First-principles data

r2SCAN run on Zn2Ni2Sr3As4 (space group #164) finished: number of electrons in occupied 3d states per Ni atom = 9.0, normalized first moment of the occupied Ni 3d projected density of states about EF = -1.30 eV, number of electrons in occupied 3d states per Zn atom = 10, normalized first moment of the occupied Zn 3d projected density of states about EF = -7.20 eV, number of electrons in occupied 4s states per As atom = 1.7, normalized first moment of the occupied As 4s projected density of states about EF = -10.90 eV
r2SCAN run on SnTl2F6 (space group #164) finished: number of electrons in occupied 6s states per Tl atom = 1.9, normalized first moment of the occupied Tl 6s projected density of states about the VBM = -1.22 eV, number of electrons in occupied 6p states per Tl atom = 0.4, normalized first moment of the occupied Tl 6p projected density of states about the VBM = -2.76 eV, number of electrons in occupied 5s states per Sn atom = 0.5, normalized first moment of the occupied Sn 5s projected density of states about the VBM = -6.17 eV
r2SCAN run on Hf3Co8Zn (space group R3m) finished: number of electrons in occupied 5d states per Hf atom = 3.3, normalized first moment of the occupied Hf 5d projected density of states about EF = -2.82 eV, number of electrons in occupied 3d states per Co atom = 7.8, normalized first moment of the occupied Co 3d projected density of states about EF = -2.54 eV, number of electrons in occupied 3d states per Zn atom = 9.9, normalized first moment of the occupied Zn 3d projected density of states about EF = -7.45 eV
r²SCAN+rVV10 run on K2In2SnSe6 (space group C2/m) finished: number of electrons in occupied 3p states per K atom = 6.0, normalized first moment of the occupied K 3p projected density of states about the VBM = -13.49 eV, number of electrons in occupied 5s states per In atom = 1.0, normalized first moment of the occupied In 5s projected density of states about the VBM = -5.38 eV, number of electrons in occupied 5p states per In atom = 1.6, number of electrons in occupied 5s states per Sn atom = 1.2